First-principles data

Crystal  Space group  Theory  Result
orthorhombic Co₂CaGeC  Cmcm, No. 63  r2SCAN  imaginary dielectric function ε_2 (interband only) at 0.5 eV 28; imaginary dielectric function ε_2 (interband only) at 0.75 eV 28; imaginary dielectric function ε_2 (interband only) at 1 eV 22; imaginary dielectric function ε_2 (interband only) at 1.25 eV 21; imaginary dielectric function ε_2 (interband only) at 1.5 eV 18; imaginary dielectric function ε_2 (interband only) at 2 eV 21
orthorhombic Zn₃PdZr₂  Fmmm, No. 69  r2SCAN  imaginary dielectric function ε_2 (interband only) at 3 eV 12; imaginary dielectric function ε_2 (interband only) at 5 eV 7.9